DFT results

Cr4 Cu8 Ge7 O24 in P2/m, #10 / HSE06 (remark: the magnetic order is undecided) / magnetic moment: 0.00 μ_B/atom
Co1 Pb4 Pd5 Se4 in P2/m, #10 / r2SCAN / magnetic moment: 0.00 μ_B/atom
In2 N3 Y1 in Pnnm, #58 / r2SCAN / magnetic moment: 0.00 μ_B/atom
YNbF6 in Cmmm / r2SCAN / magnetic moment: 0.00 μ_B/atom
Ir1 Mn1 in I4$_{1}$/amd, #141 / r2SCAN / magnetic moment: 0.00 μ_B/atom
tin monoselenide in P2$_{1}$3, #198 / vdW-DF3-opt2 / magnetic moment: 0.00 μ_B/atom
Cu1 Hf1 O5 Sn1 in P2$_{1}$/c, #14 / r2SCAN+rVV10 / magnetic moment: 0.00 μ_B/atom
Mg1 Ni3 O6 in Cmmm, #65 / r2SCAN / magnetic moment: 0.00 μ_B/atom
Co4 Ge1 Nb5 in Imma, #74 / r2SCAN / magnetic moment: 0.29 μ_B/atom
YInW2N6 in I41/a / r2SCAN / magnetic moment: 0.00 μ_B/atom
As2 In4 S3 in Cmc2$_{1}$, #36 / r2SCAN+rVV10 / magnetic moment: 0.00 μ_B/atom
AlNbMoO7 in P-3m1 / r2SCAN+rVV10 / magnetic moment: 0.00 μ_B/atom
Cu2Mg2O3 in Cmm2 / r2SCAN / magnetic moment: 0.02 μ_B/atom
C1 Cr1 Mn1 Ti1 in P4/nmm, #129 / r2SCAN (remark: the magnetic order is undecided) / magnetic moment: 0.00 μ_B/atom
Al1 Co2 Pd5 S2 in I4/mmm, #139 / r2SCAN / magnetic moment: 0.31 μ_B/atom
defect chalcopyrite zinc gallium telluride / r2SCAN+rVV10 / magnetic moment: 0.00 μ_B/atom
As4 I2 O12 Sr3 in R$\bar{3}$, #148 / r2SCAN+rVV10 / magnetic moment: 0.00 μ_B/atom
Ba1 La1 O2 in P2/m, #10 / r2SCAN / magnetic moment: 0.00 μ_B/atom
Cu5 S1 Si2 in C2/m, #12 / r2SCAN / magnetic moment: 0.00 μ_B/atom
CoScVS4 in P3 / r2SCAN+rVV10 (remark: the magnetic order is undecided) / magnetic moment: 0.29 μ_B/atom
C1 In1 Ni1 in P$\bar{1}$, #2 / r2SCAN / magnetic moment: 0.00 μ_B/atom
BaIrTe3 in Cmcm / r2SCAN / magnetic moment: 0.00 μ_B/atom
Ag3 Ge1 In1 O5 in Cm, #8 / r2SCAN / magnetic moment: 0.00 μ_B/atom
B1 Co2 Ni4 in I4/mmm, #139 / r2SCAN (remark: the magnetic order is undecided) / magnetic moment: 0.72 μ_B/atom
Bi2 O7 Ru1 in C2/c, #15 / r2SCAN+rVV10 / magnetic moment: 0.00 μ_B/atom
Co4 Zn5 in I4/mmm, #139 / r2SCAN / magnetic moment: 0.00 μ_B/atom
MgCdSi in P3 / r2SCAN / magnetic moment: 0.00 μ_B/atom
Mn1 N2 Sc1 in Pmmn, #59 / r2SCAN / magnetic moment: 0.00 μ_B/atom
Al2 F4 Se1 in C2/m, #12 / r2SCAN+rVV10 / magnetic moment: 0.00 μ_B/atom
N4 Nb1 Sc1 Zn2 in Pm, #6 / r2SCAN / magnetic moment: 0.00 μ_B/atom
Fe3 Lu1 Sc1 V1 in Cmc2$_{1}$, #36 / r2SCAN / magnetic moment: 0.47 μ_B/atom
Ba2Zn4Mn2As2Te5 in I-4m2 / r2SCAN+rVV10 / magnetic moment: 0.00 μ_B/atom